MACE-MPA-0 (machine-learned potential) run on Fe5Rh4Ni (space group P4/m) finished: single-crystal elastic constant C44 = 108.1 GPa, Poisson's ratio (Voigt–Reuss–Hill average) = 0.378, longitudinal wave speed c_L in a polycrystal = 5.286 km s⁻¹, isotropic aggregate V_S = 2.340 km s⁻¹, Debye temperature from elastic wave velocities = 331.4 K
PW91 run on BaHf3O6 (space group P4/mmm) (remark: doubtful: it includes the strain energy of another functional's geometry) finished: formation energy per atom = -2.89 eV/atom
PET-MAD-S 1.6 (machine-learned potential) run on PbCdS2 (space group Pmn2_1) (remark: doubtful: it relaxed to a cell whose proportions differ from the given one's by over 8%) finished: volume per atom = 25.1 Å³/atom
PBEsol run on WMoO6 (space group C2/m) (remark: doubtful: it includes the strain energy of another functional's geometry) finished: formation energy per atom = -2.01 eV/atom